Computed values

Q: What does r2SCAN+U give for triclinic Mn3O24P6Sb2Ti (P1)?
A: The magnetisation μ0M is 0.075 T.

Task: estimate the r²SCAN result for tetragonal AlNbNi (I4mm).
Answer: absolute value of the nuclear quadrupole coupling constant of nickel 6.65 MHz, highest nuclear quadrupole resonance frequency of nickel 3.32 MHz, electric field gradient (EFG) Vzz at aluminum nuclei -0.80 ×10²¹ V/m², EFG asymmetry (Al) 0.00, absolute value of the nuclear quadrupole coupling constant of aluminum 2.83 MHz and highest nuclear quadrupole resonance frequency of aluminum 0.849 MHz

Task: estimate the r²SCAN result for Ti6Sn2C (Fm-3m).
Answer: average QTAIM charge of Ti 0.95 e, average QTAIM charge of Sn -1.72 e and average QTAIM charge of C -2.23 e

Q: What does r2SCAN+rVV10 give for monoclinic C16H14I2N2 (P21/c)?
A: The effective electron mass at 20° to the [101] direction is 2.7 m0 and the me*[010] is 3.9 m0.

Q: What does r²SCAN give for tetragonal CCoMgRu2 (P4/mmm)?
A: The G is 110 GPa, the Young's modulus (Y) is 280 GPa, the Poisson's ratio (μ) is 0.27, the ρ is 7.97 g/cm³, the bulk modulus is 204 GPa and the universal anisotropy is 0.58.

Q: What does r²SCAN give for tetragonal Fe4Ge2Y (P42/mnm)?
A: The worst-axis ρ0λ is 20.5 ×10⁻¹⁶ Ω m² and the transport spin polarization Pt is 47 %.

Q: What does r2SCAN+rVV10 give for tetragonal Au4BaSb4 (P42/n)?
A: The distance between the nearest gold and antimony atoms is 2.68 Å and the distance between the nearest barium and antimony atoms is 3.43 Å.

Task: estimate the r2SCAN+U result for triclinic F3O3V2 (P1).
Answer: incompressibility 32 GPa

Task: estimate the r²SCAN result for orthorhombic divanadium pentoxide (Fdd2).
Answer: band gap pressure coefficient -151 meV/GPa, theoretical band gap volume deformation potential 1.00 eV, theoretical direct-gap volume deformation potential aV 1.10 eV and bulk modulus 6.7 GPa
In experiments on V2O5 (Pmmn), the bulk modulus is 50 GPa.

Task: estimate the r²SCAN result for Ca2AgAu2Zn (Ibam).
Answer: total DOS at the Fermi energy calculated with SOC 0.45 per eV per atom

Task: estimate the r²SCAN result for tetragonal Bi2CaP2Pt7 (I4/mmm).
Answer: ε′(633 nm) -1.1 and imaginary relative permittivity (2nk) at 633 nm 24

Task: estimate the r²SCAN result for monoclinic FrLiO3Pb (P21/m).
Answer: me*[010] 0.37 m0, effective electron mass along a* 0.39 m0 and effective electron mass in the c direction 0.46 m0